linear response in PBEsol run on trigonal NbBS [P-3m1] finished: EPC constant λ = 0.38
r2SCAN meta-GGA run on rhombohedral titanium molybdenum zinc germanide (Ti4Mo2ZnGe) [R3m] finished: formation energy per atom = -0.08 eV per atom
r2SCAN meta-GGA run on tetragonal MgAuIn intermetallic [P4_2/mmc] finished: magnetic moment per atom = 0.00 μB/atom
DFT (PBEsol) run on LiMg4InSn [P4/mmm] finished: mean atomic volume = 22.8 Å3/atom
r2SCAN+D4 run on trigonal Mo2TeS3 [P3m1] finished: magnetic moment per atom = 0.00 μB/atom
r2SCAN meta-GGA run on trigonal Al5Si5C5N4 [P3m1] finished: calculated density = 3.13 g/cm³, formation energy ΔEcp relative to the most competing phases = 89 meV/atom, E_coh per atom = 5.94 eV per atom, D(EF) = 0.06 per eV per atom
r2SCAN+rVV10 run on orthorhombic In3P2SBr [Pmn2_1] finished: electron effective mass for density of states calculations = 0.17 m_e, smallest principal value of the conduction-band effective mass tensor = 0.15 m_e, m*e along the heaviest axis = 0.23 m_e, vertical energy gap from the conduction band edge to the next band up = 0.89 eV, DOS effective mass md* for holes = 0.85 m_e, smallest principal effective mass of holes = 0.16 m_e
HSE06 hybrid DFT run on ReAuP4 [C2/m] finished: computed E_gap = 0.00 eV
r2SCAN+D4 run on HfNCl [Pmmn] finished: wavenumber of the softest optical phonon = 88 cm-1, maximum zone-center phonon frequency with LO-TO splitting = 716 cm-1, total hyperbolic bandwidth = 360 cm-1
r2SCAN meta-GGA run on orthorhombic tantalum ruthenium germanide (TaRuGe) [Pnma] finished: calculated density = 12.82 g/cm³, formation energy ΔEcp relative to the most competing phases = 48 meV/atom, E_coh per atom = 6.42 eV per atom, D(EF) = 0.66 per eV per atom
r2SCAN+D4 run on monoclinic yttrium chloride (YCl2) [C2/m] finished: mean atomic volume = 26.0 Å3/atom
r2SCAN+rVV10 run on orthorhombic H3ClI2 [Cmc2_1] finished: formation energy per atom = -0.19 eV per atom
r2SCAN+rVV10 run on tetragonal Ga3AgAs2Se2 [P-4m2] finished: formation energy per atom = -0.46 eV per atom
r2SCAN meta-GGA run on cubic sodium barium iridium hydride (NaBaIrH6) [F-43m] finished: calculated density = 5.04 g/cm³, formation energy ΔEcp relative to the most competing phases = -28 meV/atom, E_coh per atom = 3.32 eV per atom
r2SCAN+rVV10 run on hexagonal Sr2Li2SbP [P-6m2] finished: mean atomic volume = 24.9 Å3/atom
DFT-LDA run on orthorhombic barium calcium titanium oxide (Ba2CaTi3O9) [Pmm2] finished: mean atomic volume = 11.9 Å3/atom